Computed values

According to r2SCAN shifted to the HSE06 gap + spin-orbit coupling, CaPb3Br8 in R-3m has a refractive index perpendicular to the c axis at 589 nm of 2.29 and a n_c(589 nm) of 2.17.
At the r2SCAN meta-GGA level, LiVTe₂ in No. 12 shows a CIE L* of 65, a CIE 1976 a* coordinate of -2, a colour coordinate b* of 0.00 and a colour coordinate C* (CIELAB) of 2.
According to r2SCAN meta-GGA, Ru2NbAl in Fm-3m has a ⟨q_Bader⟩(Ru) of -1.58 e, a ⟨q_Bader⟩(Nb) of 1.36 e and a ⟨q_Bader⟩(Al) of 1.80 e.
According to r2SCAN meta-GGA, Sr₂RhZn₂ in No. 12 has an absorptive part of the interband relative permittivity at 3 eV of 7.2 and an absorptive part of the interband relative permittivity at 5 eV of 2.8.
According to r2SCAN meta-GGA, Zr₂CBi in No. 166 has an ω_p of 5.45 eV, a √⟨v_F²⟩ of 6.78 ×10⁵ m/s, an interconnect figure of merit ρλ of 11.7 ×10⁻¹⁶ Ω m², an ω_p,min of 2.97 eV, a maximum Drude plasma frequency of 6.33 eV and a ρλ product along the best axis of 8.80 ×10⁻¹⁶ Ω m².
According to r2SCAN meta-GGA, SrPt₃Ge₂ in No. 191 has a magnitude of e²qQ/h at the Ge site of 37.0 MHz and a highest-frequency Ge NQR line of 6.16 MHz.
According to r2SCAN meta-GGA, Gd₂Ni₇ in No. 166 has a real dielectric function ε_1(633 nm) of -6.0 and an Im(ε) at 633 nm of 25.
According to r2SCAN meta-GGA, La2Pt3Ge4Si in P-4m2 has an absorptive part of the interband relative permittivity at 0.5 eV of 60, an absorptive part of the interband relative permittivity at 0.75 eV of 53, an absorptive part of the interband relative permittivity at 1 eV of 30, an absorptive part of the interband relative permittivity at 1.25 eV of 29, an absorptive part of the interband relative permittivity at 1.5 eV of 26 and an absorptive part of the interband relative permittivity at 2 eV of 19.
According to r2SCAN meta-GGA, Sr₂ZnGe₃ in No. 194 has a CIE L* of 76, a CIE 1976 a* coordinate of -2, a colour coordinate b* of 4 and a colour coordinate C* (CIELAB) of 5.
According to r2SCAN meta-GGA, YScPdGa in No. 38 has a volume of 21.1 Å³ per atom.
At the r2SCAN meta-GGA level, TmPt₂Si₂ in No. 139 shows an absorptive part of the interband relative permittivity at 0.5 eV of 38, an absorptive part of the interband relative permittivity at 0.75 eV of 39, an absorptive part of the interband relative permittivity at 1 eV of 28, an absorptive part of the interband relative permittivity at 1.25 eV of 23, an absorptive part of the interband relative permittivity at 1.5 eV of 19 and an absorptive part of the interband relative permittivity at 2 eV of 12.
At the r2SCAN+rVV10 level, C₁₈H₂₄MgN₂O₁₀ in No. 2 shows an occupation n_2p per N atom of 3.7, a N 2p-band center vs. VBM (occupied states) of -6.00 eV, an occupation n_1s per H atom of 0.6, a H 1s-band center vs. VBM (occupied states) of -6.07 eV, an occupation n_2p per C atom of 2.7 and a C 2p-band center vs. VBM (occupied states) of -4.91 eV.
According to r2SCAN meta-GGA, Pd₂Pt₇CuSb₂ in No. 65 has a principal component of the electric field gradient at the palladium site of -7.97 ×10²¹ V/m², an electric field gradient asymmetry η at the palladium nucleus of 0.03, a magnitude of e²qQ/h at the Pd site of 127 MHz, a highest-frequency Pd NQR line of 38.1 MHz, a principal component of the electric field gradient at the copper site of 1.19 ×10²¹ V/m² and an electric field gradient asymmetry η at the copper nucleus of 0.47.
At the r2SCAN meta-GGA level, TiW₄B₆ in No. 65 shows a mean imaginary part of the interband dielectric function from 800 to 2500 nm of 54.
According to r2SCAN meta-GGA, AlTa3S6 in P63/mcm has an onset of interband transitions of 1.25 eV, a solar-weighted absorptance of an optically thick sample of 62 %, a T_lum (film thickness 10 nm) of 36 %, a spectral extent of optical hyperbolicity of 0.00 eV and a mean imaginary part of the interband dielectric function from 800 to 2500 nm of 1.0.
According to r2SCAN meta-GGA, MgIrB₄ in No. 55 has a DOS at E_F with SOC of 0.11 per eV per atom and a binding energy per atom relative to free atoms (SOC included) of 5.72 eV/atom.